Computed values

ωB97M-V//r²SCAN+rVV10 gives BF3 adsorbed on bare InP(110) (coverage 0.68 per nm², intact) (remark: the same calculation in r2SCAN+rVV10 missed its lab check) an adsorption energy (negative if bound) of -0.79 eV.
B3LYP-D4/C-PCM predicts that cleavage of the Si–O bond in SiH3-OH by OH⁻ in aqueous solution (explicit solvation by 3 further H2O, 1 mol dm⁻³ etchant, by an associative mechanism) (remark: this method missed its lab check) has a Gibbs energy rise at 25 °C (between the two points that set ωB97M-V's barrier) of 59.5 kJ/mol.
PBE0-D3(BJ) on r²SCAN+rVV10 geometries predicts that one triplet O2 molecule in amorphous SiO_x network with stoichiometry x = 1.5 (represented by Si44O66) (remark: not checked against measurements; the glass is a bond-switching model; the search can miss sites where the gas takes an electron or reacts) has a solution energy at the lowest site (from the free gas, negative if bound, median over 5 cells) of -0.19 eV.
r²SCAN on r²SCAN+rVV10 geometries predicts that an O atom (in C6H18N3O3Ti; bonded to H and O; donating an H bond to O) of the adsorbed product of the step O-Ti(NMe2)3* + O3 → O-Ti(NMe2)2(NMeCH2-OOOH)* (earlier: Ti(NMe2)4 binds at O-H and loses NMe2 as HNMe2) on hydroxylated anatase TiO2(001) surface (4.7 terminal OH/nm²) (surface concentration Γ = 0.78 nm⁻²) (remark: the real surface's full reconstruction is left out; the product may have lower forms; less sure, as electrons probably drifted into a level that the hole pulls down) has a Bader charge of O (with the core hole, counting its charge) of -0.42 e and an adsorbate's gain of Bader electrons with the core hole (which overstates the charge transfer) of 0.12.
LAK on r²SCAN geometries predicts that a Ga atom (bonded to 5 O; 3.71 Å from the defect) at interstitial H (charge -1; as H on metal; nearest metals Ga at 1.7 Å, In at 1.8 Å, Ga at 2.3 Å, In at 2.8 Å and Ga at 3.6 Å) in amorphous In-Ga oxide (In:Ga = 1:5) (remark: such values missed their lab check; a learned potential made the glass; usually not the lowest form at this charge) has a quadrupole coupling C_Q of ⁷¹Ga of 19.7 MHz.
ωB97M-V/SMD//B3LYP-D4 with 12 explicit outer waters predicts that the substitution of C3H4N2 for H2O in aqueous [Ru(C3H4N2)(H2O)5]²⁺ to form [Ru(C3H4N2)2(H2O)4]²⁺ (ligand, in any protonation state: imidazole) (remark: this method missed its lab check; the method's mean absolute error on like measurements is 2.5 log units) has a log10 of the binding constant at 25 °C of 7.9 and a standard Gibbs energy of reaction at 25 °C of -45.3 kJ/mol.
r²SCAN ΔSCF on r²SCAN+rVV10 geometries gives a surface Co atom (bonded to 9 Co, and to C and Ga of the adsorbate; 0.2 Å above the adsorbate-free surface's top heavy atom) beside intact adsorbed GaMe3 on uncovered (0001) face of cobalt (surface concentration Γ = 1.19 nm⁻²) (remark: its lab check passed, but had no case like this; at best metastable, as a reacted form is lower; about the mean of a spin-split line) a core-level Co 2p3/2 binding-energy shift (relative to the substrate's own line) of -0.13 eV, an initial-state part of the Co 2p3/2 shift (relative to the substrate's own line) of -0.21 eV and a final-state (screening) part of the Co 2p3/2 shift (relative to the substrate's own line) of 0.08 eV.
HSE06//r²SCAN+rVV10 gives bare GaAs(110) following fluorine adsorption, 13.3 × 10¹⁴ cm⁻² F added (surface unit cell of 1.35 nm²) (remark: a rebuilt layer, which a real surface needn't reach; r2SCAN+rVV10 missed its lab check on level shifts) a highest occupied level of the slab's upper half (relative to vacuum) of -7.33 eV and a lowest unoccupied level of the slab's upper half (relative to vacuum) of -5.63 eV.
r²SCAN-D4//ωB97X-D3(BJ) predicts that the gas-phase ion-pair formation e⁻ + SiBr(NMe2)3 → SiBr(NMe2)2⁻ + NMe2⁺ (rearranged) + e⁻ (remark: not checked against measurements) has a thermochemical threshold energy at 0 K of 8.17 eV.
DFT-r2SCAN predicts that an O atom (bonded to 2 In and 1 Zn; to 2 In and 2 Zn without the defect; 3.45 Å from the defect) at interstitial H (charge -1; as a hydroxyl; nearest metals Zn at 2.3 Å, In at 2.5 Å, In at 2.7 Å, In at 2.8 Å and In at 2.9 Å) in amorphous In-Zn oxide (In:Zn = 2:1) (remark: not checked against measurements; a learned potential made the glass; it may ionize in a larger cell; metals trap two of the electrons, and in HSE06 such forms are almost never as stable as charge +1; without the cell's charged background, about 0.2 eV higher per unit of positive charge; with the core hole its sign may differ) has an initial-state O 1s binding-energy shift (relative to its element's mean in the defect-free film) of -0.49 eV and an initial-state O 1s binding-energy shift (relative to the same atom without the defect) of -0.60 eV.
r²SCAN+rVV10 gives aminobenzene adsorbed on the pristine IrO2(110) surface (molecular adsorption, coverage 0.83 nm⁻²) (remark: this method missed its lab check; the thin slab distorts) an adsorption energy (negative if bound) of -3.60 eV.
DFT-HSE06 gives a complex of carbon replacing oxygen and a vacancy on the oxygen sublattice in beta-gallia [C2/m] (3-fold Ga-coordinated O site (mean distance 1.91 Å) and 4-fold Ga-coordinated O site (mean distance 2.01 Å), total magnetic moment 0 μB for q = +2 and 1 μB for q = +1, metastable configuration for q = +2) (remark: one charge is never the lowest (negative U)) a mass-weighted displacement ΔQ between the charge states (+2/+1) of 1.85 amu^½ Å and a largest displacement of an atom between the charge states (+2/+1) of 0.12 Å.
HISS gives a dangling Si bond with mixed Si2O back-bonding and added S, near the interface of HfO2/SiO2 on Si(001) (interface 1 (SiO2 on the upper Si(001) face), 0.6 Å into the Si) (remark: one site in one model; one charge is only metastable; a lower structure may be missing; the passivant also bonds to other atoms; a nearby site is lower; a lower state of another sort isn't counted; its rebonding leaves an atom further out short of a bond; the same calculation in HSE06 missed its lab check) a transition level above valence band of Si (+1/0) of -0.31 eV.
DFT-r2SCAN gives Ag at the Ru(0001)/O-terminated α-quartz SiO2(0001) coincidence interface (minimum-energy site, areal solute density 1/0.82 nm⁻², commensurate 13:4 surface cells, θ = 13.9°, ε(SiO2) = -0.9%, -0.9%) (remark: an idealized interface, with no sites tried inside the SiO2) a shortest Ag-O distance from the solute of 2.62 Å, a shortest Ag-Ru distance from the solute of 2.75 Å, a shortest Ag-Si distance from the solute of 3.34 Å, a Bader charge of the Ag solute of 0.19 e and a Voronoi volume of the Ag solute of 16.0 Å³.
DFT-r2SCAN predicts that an O vacancy with added F near the interface of orthorhombic Hf0.5Zr0.5O2(100) on amorphous SiO2 (distance from interface 1 into the amorphous SiO2: 1.9 Å) (remark: one site in one model; shallow levels aren't counted) has a stable charge with the Fermi level at the VBM of orthorhombic Hf0.5Zr0.5O2 of 1 e and a stable charge with the Fermi level at the CBM of orthorhombic Hf0.5Zr0.5O2 of -1 e.
r²SCAN+rVV10 predicts that the reaction Si-C + CH3OH → Si-OCH3 + H-C of one molecule with one Si-C bond in a-SiC:H (42 at.% H, Si40C44H60) (one 1.91 Å Si–C bond chosen for a low transition state, attacked Si bonded to 1 H and 3 C, leaving C bonded to 1 H and 3 Si at 101°, 103° and 131° to the bond) (remark: the glass is a bond-switching model) has a zero-point correction to the energy of the molecule beside the bond before it reacts (relative to the free gas and the empty glass) of 0.09 eV, a zero-point correction to the transition-state energy (relative to the free gas and the empty glass) of 0.04 eV and a zero-point correction to the reaction energy (from the free gas and the empty glass) of 0.11 eV.
r²SCAN+rVV10 with HSE06 band edges predicts that antimony replacing cadmium in cubic magnesium cadmium telluride Mg3CdTe4 [P-43m] (ordered alloy, under the most favorable growth conditions for the defect, Δμ_Sb = 0 eV and Δμ_Cd = -0.81 eV relative to the elemental phases) (remark: not checked against measurements) has a formation energy with Fermi level in mid gap of 1.36 eV.
rev-vdW-DF2 on r²SCAN+rVV10 geometries gives single Nb atom on freestanding 1H-WSe2 monolayer with two adjacent Se vacancies in the top Se layer (remark: not checked against measurements; the top is a crossing of two electronic states; from below, a trap on the path costs more to leave; leaving the opening costs more; this method shows no barrier at that structure) a barrier to pass through the sheet from where it lands (from below) of -0.11 eV.
DFT-r2SCAN predicts that interstitial nitrogen in orthorhombic Mo2C (molybdenum hemicarbide) [Pbcn] (ground-state site, kick-out geometry with N on the C site, N neighbors: 6 Mo and 1 C, matrix C shifted off-lattice) (remark: rough, from a coarse k-mesh) has a relaxation volume of 4.8 Å³.
rev-vdW-DF2 gives N2H4* → NH2NH* + H* on Rh(211) precovered with 1.7 hfac nm⁻² (1.78 nm² cell, hfac: hexafluoroacetylacetonate) (remark: not checked against measurements; the layer rearranges into a higher form than its reference, and a lower one may exist; the layer has a lower arrangement that the search missed; the search may have missed a lower arrangement of the layer) a reaction energy (each species adsorbed separately) of 0.14 eV.
rev-vdW-DF2//r²SCAN+rVV10 predicts that the ligand transfer F* + HBr → Br* + HF, which hands Br to the added Zr atom (originally bonded to 6 F) on β-ZrF4(100) slab with one ZrF4 unit added (surface unit cell of 1.54 nm²) (remark: not checked against measurements) has an adsorption energy before reaction (negative if bound) of -0.41 eV, a reaction energy (from the separated reactants to the separated products) of 0.31 eV, a reaction energy (from the separated reactants to the adsorbed products, before desorption) of -0.16 eV and a desorption energy of the gaseous product of 0.47 eV.
RPBE + harmonic transition-state theory on rescaled r²SCAN geometries and vibrations predicts that interstitial iodine diffusion in orthorhombic TiSi2 (titanium disilicide) [Fddd] (stable configuration: substitutional I plus the Si it ejects, parallel to [001], the direction of highest diffusivity, shortest cell edge a, longest c, in 1 bar HI and an equal pressure of H2, treated as a dilute solid solution with no compound phases forming) (remark: not checked against measurements; the small cell strains the interstitial, raising its energy; the small cell strains the saddle, raising its energy; one saddle of the network is mostly a move of host atoms, with an assumed prefactor; one hop wasn't confirmed by a DFT saddle, so a barrier may be higher) has a log10 of the permeability in atoms/(m s) (100 °C) of -89.3, a log10 of the permeability in atoms/(m s) (400 °C) of -42.0 and a log10 of the permeability in atoms/(m s) (800 °C) of -20.0.
DFT-r2SCAN gives an O atom (bonded to 4 In and 1 Zn at 2.11 to 2.47 Å) in non-crystalline In-Zn oxide of metal composition In:Zn = 5:1 (quenched sample no. 3, free of defects) (remark: such values missed their lab check; a learned potential made the glass) a quadrupole coupling C_Q of ¹⁷O of -2.61 MHz and a field-gradient asymmetry η of 0.12.
r²SCAN on r²SCAN+rVV10 geometries predicts that a surface Mo atom (bonded to 10 Mo, and to 2 Cl of the adsorbate; 0.1 Å above the adsorbate-free surface's top heavy atom) beside reacted WCl6 (split into Cl2W (on Mo) and 4 × Cl (on Mo)) on uncovered (110) face of molybdenum (surface concentration Γ = 0.89 nm⁻²) (remark: other products may be lower) has a Bader charge of Mo (ground state) of 0.27 e and a Bader charge of Mo (with the core hole, counting its charge) of -0.15 e.